Simulation summary

WSe2, 2D slab by PBEsol+SOC -> calculated lowest direct band-gap energy E_dir 1.386 eV